Task: estimate the rev-vdW-DF2//r²SCAN+rVV10 result for the reaction Mo(C6H6)2 → C12H11Mo* + H* (by C-H scission) on pristine Ru(0001) (A = 1.01 nm² per cell) (remark: not checked against measurements; a structure isn't fully relaxed).
Answer: ΔE, separated reactants → adsorbed products, annealed surface -3.53 eV

Q: What does r²SCAN+rVV10 give for the reaction C5H13O2Si* + H* → C3H8 + C2H6O2Si* at a full inhibitor layer of trimethoxy(propyl)silane (bound by Si(nPr)(OMe)3 + H* → SiC5H13O2* + CH4O; 1.8 per nm²) on TiN(111) covered by a complete O layer continuing the N sublattice, with H on one third of the O atoms (A = 1.62 nm² per cell) (remark: this method missed its lab check on layers' densities and losses)?
A: The reaction energy after desorption of the gaseous product is 0.55 eV.

Task: estimate the r²SCAN+rVV10//rev-vdW-DF2 result for Mo(NH)Cl2* → Mo(HCl)NCl* on the Mo/N-terminated β-Mo2N(001) surface (remark: this method puts whole depositions too far uphill).
Answer: reaction energy with each species adsorbed separately 1.95 eV

Q: What does rev-vdW-DF2 give for the reaction Me-amd* → CH3NC(CH3)NCH2* + H* on Rh(111) (Me-amd: N,N'-dimethylacetamidinate) (remark: not checked against measurements)?
A: The reaction energy with each species adsorbed separately is -0.38 eV.

Task: estimate the rev-vdW-DF2 result for the reaction Mo((CH3)3CN)2Cl2* → Mo(CH3C(CH2)(CH3)N)((CH3)3CN)Cl2* + H* on Mo(110) precovered with 6.8 N per nm² (in-plane cell area 1.75 nm²) (remark: this method puts whole depositions too far uphill; the surface itself rearranges; the layer rearranges into a higher form than its reference, and a lower one may exist; it may split as it lands).
Answer: reaction energy with each species adsorbed separately -0.31 eV

Task: estimate the RPBE//rev-vdW-DF2 result for the reaction Ni(iPr-dad)2* → Ni(CH3CH(CH2)NCHCHNCH(CH3)CH3)(iPr-dad)* + H* on Ni-terminated δ-Ni2Si(100) (axes b < a < c) (iPr-dad: 1,4-diisopropyl-1,4-diazabutadiene) (remark: this method puts whole depositions too far uphill).
Answer: reaction energy with each species adsorbed separately -0.04 eV

Q: What does HSE06-D3(BJ)//r²SCAN+rVV10 give for the reaction MoO2Br2 → MoO2Br* + Br* (opening one of the surface's Si-Si bonds) on Si(100)-2×1:H, with a single H on every dimer atom (A = 1.18 nm² per cell) (remark: not checked against measurements)?
A: The reaction energy to the adsorbed products, relative to the separated reactants is -0.21 eV.

Q: What does r²SCAN+rVV10//rev-vdW-DF2 give for the reaction Ir(acac)(CO)2* + O* → Ir(acac)(CO)* + CO2* on Ir(211) (acac: acetylacetonate) (remark: this method puts whole depositions too far uphill)?
A: The reaction energy with each species adsorbed separately is 0.77 eV.

Q: What does HSE06-D3(BJ)//r²SCAN+rVV10 give for the reaction SiH2(g) + H* → SiH3* (insertion in a surface bond) at a surface Sn atom next to Ge on H-passivated Ge(001)-(2×1) (A = 2.56 nm² per surface cell) (remark: not checked against measurements; a structure isn't fully relaxed)?
A: The ΔE_rxn from the separated reactants to the product is -3.19 eV.

Q: What does optB88-vdW//rev-vdW-DF2 give for the reaction SiF* → F* + Si* on Si/Ti-terminated Ti5Si3(0001) (remark: not checked against measurements; the program warned about an electronic state)?
A: The reaction energy with each species adsorbed separately is -1.25 eV.

Q: What does r²SCAN+rVV10 give for the reaction Cl* + H* → HCl(g) (recombinative desorption) at the two atoms of one dimer (Si-Cl and Si-H) on Si(001)-2×1 with H background coverage around the reaction site and one Ga atom just beneath that site (A = 2.36 nm² per surface cell) (remark: not checked against measurements)?
A: The overall reaction energy, products separated is 2.33 eV, the surface reaction energy excluding product desorption is 2.14 eV and the E_des (product) is 0.19 eV.

Q: What does RPBE//rev-vdW-DF2 give for the splitting of adsorbed SiHCl2 into adsorbed SiCl2 and one hydrogen adatom on the silicon-terminated (10-11) plane of hexagonal MoSi2 (remark: not checked against measurements)?
A: The reaction energy with each species adsorbed separately is -0.71 eV.

Task: estimate the RPBE//r²SCAN+rVV10 result for the reaction In(CH3)3(g) → In(CH3)2* + CH3* (dissociative adsorption; In(CH3)2 goes to the As atom and CH3 to the Ga atom) at two top atoms that surface each other across a trough (bare Ga and bare As) on clean (110) face of GaAs (A = 1.35 nm² per surface cell) (remark: not checked against measurements).
Answer: ΔE_rxn from the separated reactants to the product -0.16 eV

Task: estimate the r²SCAN on r²SCAN+rVV10 geometries result for the reaction Si-CH3 + H2 → Si-H + CH4 of one molecule with one Si-CH3 bond in amorphous SiC:H dielectric whose H atomic fraction is 42% (represented by Si40C44H60) (for cleavage of one typical Si–C bond of length 1.88 Å, Si center bound to 4 C, departing C bound to 3 H and 1 Si, angles at C of 106°, 108° and 120° to the bond) (remark: the same calculation in r2SCAN+rVV10 missed its lab check on reaction energies; the glass is a bond-switching model).
Answer: reaction energy (relative to the gas-phase molecule and pristine glass, by-product in the gas phase, negative if exothermic) -0.46 eV

Q: What does rev-vdW-DF2 give for the step in which adsorbed CH3C(CH)NC(CH3)NC(CH2)CH2 and adsorbed O react to give adsorbed CH3C(C)NC(CH3)NC(CH2)CH2 and adsorbed OH on Cu(111) (remark: not checked against measurements)?
A: The reaction energy with each species adsorbed separately is 0.45 eV.

Q: What does optB88-vdW//rev-vdW-DF2 give for the dissociation of adsorbed Ta(CO)3 into adsorbed Ta(CO)2 and CO on the Si-terminated TaSi2(10-12) surface (remark: this method puts whole depositions too far uphill)?
A: The reaction energy with each species adsorbed separately is 0.06 eV.